First-principles data

According to DFT-r2SCAN, BiSc₃As (space group P4/nmm) (remark: the magnetic order is undecided) has a max. atomic moment of 0.39 Bohr magnetons, a magnetisation μ0M of 0.05 T, a magnitude of the spin polarization at the Fermi level of 27 % and a magnetic energy difference ΔE = E_other − EFM (lowest-energy other order) of 0.0 meV per magnetic atom.

According to DFT-HSE06, U₈CuSr₇Ba₁₆O₄₈ (space group P-1) has a max. atomic moment of 0.75 Bohr magnetons and a magnetisation μ0M of 0.01 T.